With PBE, we obtain for K3Cu4Se4 (space group #10) a ρ of 4.18 g/cm3, an energy relative to the most stable decomposition products of -15 meV/atom, a cohesive energy Ec of 3.10 eV atom⁻¹ and a DOS at EF of 0.19 per eV per atom.
Calculations on ThPt6B2 (space group #187) with r2SCAN yield a ρ of 15.61 g/cm3, an energy relative to the most stable decomposition products of 95 meV/atom, a cohesive energy Ec of 6.49 eV atom⁻¹ and a DOS at EF of 0.25 per eV per atom.
Calculations on defect chalcopyrite CdGa2Se4 (space group I-4) with r2SCAN+rVV10 yield a ρ of 5.28 g/cm3, an energy relative to the most stable decomposition products of -18 meV/atom and a cohesive energy Ec of 3.33 eV atom⁻¹. In experiments on CdGa2Se4 (I-4), the density is 5.32 g/cm³ (defect chalcopyrite).
With r2SCAN, we obtain for LuNi2Ga (space group #225) a ρ of 10.38 g/cm3, an energy relative to the most stable decomposition products of 117 meV/atom, a cohesive energy Ec of 4.58 eV atom⁻¹ and a DOS at EF of 0.58 per eV per atom.
Calculations on W2TcSn (space group Fm-3m) with r2SCAN+rVV10 yield a ρ of 14.77 g/cm3, an energy relative to the most stable decomposition products of 632 meV/atom, a cohesive energy Ec of 6.11 eV atom⁻¹ and a DOS at EF of 0.86 per eV per atom.
With PBE, we obtain for AlB2-type BaGa2 a ρ of 5.20 g/cm3, a cohesive energy Ec of 2.86 eV atom⁻¹ and a DOS at EF of 0.71 per eV per atom.
With r2SCAN, we obtain for CoP2 (space group #58) a ρ of 5.16 g/cm3, an energy relative to the most stable decomposition products of 36 meV/atom, a cohesive energy Ec of 4.32 eV atom⁻¹ and a DOS at EF of 0.28 per eV per atom. When CoP2 (monoclinic, P21/c) is measured, the density is 5.08 g/cm³ (300 K).
With PBE+D3, we obtain for LaZrTaO6 (space group #149) a ρ of 6.51 g/cm3.
With PBE, we obtain for ThBi (space group #221) a ρ of 11.94 g/cm3, an energy relative to the most stable decomposition products of 26 meV/atom, a cohesive energy Ec of 4.95 eV atom⁻¹ and a DOS at EF of 1.25 per eV per atom.
With r2SCAN+U, we obtain for ordered K0.5Na0.5CoO2 (space group #82) a ρ of 3.65 g/cm3.
Calculations on Cs2LiAlCl6 (space group Fm-3m) with r2SCAN+rVV10 yield a ρ of 3.41 g/cm3, an energy relative to the most stable decomposition products of 29 meV/atom and a cohesive energy Ec of 3.65 eV atom⁻¹.
Calculations on SrNi3Zn2 (space group P6/mmm) with r2SCAN yield a ρ of 7.12 g/cm3, an energy relative to the most stable decomposition products of 7 meV/atom, a cohesive energy Ec of 3.31 eV atom⁻¹ and a DOS at EF of 0.48 per eV per atom.
With r2SCAN+rVV10, we obtain for NbRuBi (space group #107) a ρ of 10.40 g/cm3, an energy relative to the most stable decomposition products of 106 meV/atom, a cohesive energy Ec of 5.43 eV atom⁻¹ and a DOS at EF of 0.82 per eV per atom.
Calculations on BaScSn (space group #129) with r2SCAN yield a ρ of 4.83 g/cm3, an energy relative to the most stable decomposition products of 17 meV/atom, a cohesive energy Ec of 3.81 eV atom⁻¹ and a DOS at EF of 0.21 per eV per atom.
Calculations on CsCaHfF7 (space group #63) with r2SCAN yield a ρ of 4.78 g/cm3, an energy relative to the most stable decomposition products of -8 meV/atom and a cohesive energy Ec of 5.52 eV atom⁻¹.
With r2SCAN, we obtain for TaO(AsO4) (space group #19) a ρ of 5.23 g/cm3, an energy relative to the most stable decomposition products of -56 meV/atom and a cohesive energy Ec of 5.80 eV atom⁻¹.
Calculations on SrMgPd2Ag (space group #59) (no spin) with r2SCAN yield a ρ of 6.91 g/cm3, a cohesive energy Ec of 3.38 eV atom⁻¹ and a DOS at EF of 0.32 per eV per atom.
With PBE, we obtain for Th2Sb (space group #139) a ρ of 10.57 g/cm3, an energy relative to the most stable decomposition products of 0 meV/atom, a cohesive energy Ec of 5.72 eV atom⁻¹ and a DOS at EF of 0.82 per eV per atom.
Calculations on Fe2PdS6 (space group P21/c) with r2SCAN+rVV10 yield a ρ of 5.26 g/cm3, an energy relative to the most stable decomposition products of 76 meV/atom, a cohesive energy Ec of 4.06 eV atom⁻¹ and a DOS at EF of 0.36 per eV per atom.
With optB86b-vdW, we obtain for Sc2CCl2 (space group R-3m) a ρ of 3.21 g/cm3 and an energy relative to the most stable decomposition products of -44 meV/atom.
Calculations on ZnGa2O4 (space group #160) with r2SCAN yield a ρ of 6.18 g/cm3, an energy relative to the most stable decomposition products of 18 meV/atom and a cohesive energy Ec of 4.64 eV atom⁻¹. As measured, ZnGa2O4 (spinel, Fd-3m) has a density of 6.17 g/cm³ (single crystal).
With r2SCAN, we obtain for CeNiGe (space group #194) (no spin) a ρ of 7.84 g/cm3 and a cohesive energy Ec of 4.92 eV atom⁻¹.
Calculations on TlNbOCl4 (space group #5) with r2SCAN+rVV10 yield a ρ of 4.53 g/cm3, an energy relative to the most stable decomposition products of -9 meV/atom and a cohesive energy Ec of 4.26 eV atom⁻¹.
Calculations on YTeBr (space group Pmmn) with r2SCAN+D4 yield a ρ of 4.66 g/cm3 and an energy relative to the most stable decomposition products of 17 meV/atom.